Calculated properties

Ti₄Ta₃N₇ [R3] | r2SCAN meta-GGA | formation energy from the elements: -1.57 eV per atom
BaMnBiAs [I4/mmm] | r2SCAN meta-GGA | formation energy from the elements: -0.88 eV per atom